Compound, Symmetry, Case, Method, Remark, Result
tetragonal Ca₄BiTe₂I, #139, "Si atom occupying a Bi lattice site, on 1 of 4 sublattice sites", GGA-PBEsol, doubtful, computed largest energy gap near the Fermi level 0.709 eV; computed E_gap (HOMO-LUMO) 0.000 eV
monoclinic TiGeN₂O, #9, "Al atom occupying a Ge lattice site, on 1 of 6 sublattice sites", HSE, -, computed largest energy gap near the Fermi level 2.473 eV; computed E_gap (HOMO-LUMO) 1.447 eV; total magnetic moment per cell 1 Bohr magnetons; maximum local spin moment 0.661 Bohr magnetons
cubic PtNiC₆N₆, #225, "neutral N vacancy, 28-atom supercell", MGGAC, -, computed largest energy gap near the Fermi level 1.630 eV; computed E_gap (HOMO-LUMO) 1.630 eV
monoclinic WCl₄, #12, "Br atom occupying a Cl lattice site (site 1 of 3), on 1 of 24 sublattice sites", GW (G0W0@r2SCAN), doubtful, computed largest energy gap near the Fermi level 1.379 eV
FeVP2O8F2, P-1, "neutral F vacancy, 28-atom cell", GGA-PBEsol, doubtful: the result may have an error that comes from the set-up or the analysis, computed largest energy gap near the Fermi level 0.585 eV
Sr4RuGaO8, Cmmm, "Na substituting for Sr (site 2 of 2), 12.5% Na", HISS, not the ground state; doubtful: the cell isn't fully relaxed, computed largest energy gap near the Fermi level 2.413 eV; computed E_gap (HOMO-LUMO) 0.000 eV; total magnetic moment per cell 5 Bohr magnetons; maximum local spin moment 1.876 Bohr magnetons
InGa3Se3S, -, "Zn substituting for Ga (next to 1 In, 1 S and 2 Se) in a sheet, 1 in 12", HISS, -, computed largest energy gap near the Fermi level 1.540 eV; computed E_gap (HOMO-LUMO) 1.129 eV; total magnetic moment per cell 1 Bohr magnetons; maximum local spin moment 0.159 Bohr magnetons
scheelite-type CaWO₄, -, "Pb atom occupying a Ca lattice site, 12.5% Pb substitution", DD-RSH-CAM, -, computed largest energy gap near the Fermi level 6.513 eV; computed E_gap (HOMO-LUMO) 6.513 eV